First-principles data

compound & system & method & remark & average tail tilt angle from the surface normal [°] \\
\hline
clean copper (100) surface & ordered monolayer of the thiol C4H10S (R-SH → RS* + ½ H2, R = butyl), coverage 5.26 molecules nm⁻², 2 per surface cell & rev-vdW-DF2 & this kind of calculation missed its lab check; without the metal adatoms that real thiolates bind; such tilts were far too large & 32 \\
unmodified HfO2(-111) in the monoclinic phase & ordered monolayer of the phosphonic acid C11H23O3P (R-PO(OH)2 → RPO3H* + H*, R = undec-10-enyl, H* on a surface anion), coverage 4.58 molecules nm⁻², 2 per surface cell & rev-vdW-DF2 & this kind of calculation missed its lab check; such tilts were far too large; a proton has passed between the heads, so the equation gives their average form & 18 \\